Computed values

compound	case	functional	remark	result
low-density SiO2 glass	one H2 molecule, at the bottleneck of one simulation cell, within a ring of 10 Si and 10 O, centered 2.84 Å from the nearest atom of the unperturbed glass, shortest contact H···O 2.56 Å	transition-state theory on r2SCAN+rVV10	not checked against measurements; the glass is a bond-switching model; may be far too high, as there is hardly a barrier; the top is approximate, as no saddle converged; uncertain by an order of magnitude or more; a real film may be far more permeable	log10 of the permeability in mol/(m s Pa) (that cell's, dilute gas, 25 °C) -11.7; log10 of the permeability in mol/(m s Pa) (that cell's, dilute gas, 200 °C) -11.7; log10 of the permeability in mol/(m s Pa) (that cell's, dilute gas, 400 °C) -11.6; log10 of the permeability in mol/(m s Pa) (that cell's, dilute gas, 900 °C) -11.4
hydrogenated amorphous silicon carbonitride (SiCN:H) with 39% H (modelled as Si36N22C28H54)	one H2O molecule, at one cell's bottleneck, centred 2.03 Å from the nearest atom of the undisturbed glass, closest contact H to H 1.46 Å	transition-state theory on r2SCAN+rVV10	not checked against measurements; the glass is a bond-switching model; may hold only below about 10^3 Pa; for the intact gas, which may also react with the glass; uncertain by an order of magnitude or more; a real film may be far more permeable	log10 of the permeability in mol/(m s Pa) (that cell's, dilute gas, 25 °C) -12.5
amorphous Si4O5N2	one CO2 molecule, at one cell's bottleneck, in a ring of 8 Si, 3 N and 5 O atoms, centred 1.88 Å from the nearest atom of the undisturbed glass, closest contact C to O 2.39 Å	transition-state theory on r2SCAN+rVV10	not checked against measurements; a learned potential made the glass; for the intact gas, which may also react with the glass; uncertain by an order of magnitude or more; a real film may be far more permeable	log10 of the permeability in mol/(m s Pa) (that cell's, dilute gas, 25 °C) -34.1; log10 of the permeability in mol/(m s Pa) (that cell's, dilute gas, 200 °C) -27.4; log10 of the permeability in mol/(m s Pa) (that cell's, dilute gas, 400 °C) -24.0; log10 of the permeability in mol/(m s Pa) (that cell's, dilute gas, 900 °C) -20.4
a-C:H network whose H atomic fraction is 36% (represented by C96H54)	one Xe atom, at the bottleneck of one cell, 24-membered C ring, centered 1.79 Å from the nearest atom of the unperturbed glass, shortest contact Xe–H 2.27 Å	transition-state theory on r2SCAN+rVV10	not checked against measurements; the glass is a bond-switching model; uncertain by an order of magnitude or more; a real film may be far more permeable	log10 of the permeability in mol/(m s Pa) (that cell's, dilute gas, 25 °C) -71.6; log10 of the permeability in mol/(m s Pa) (that cell's, dilute gas, 200 °C) -50.5; log10 of the permeability in mol/(m s Pa) (that cell's, dilute gas, 400 °C) -39.8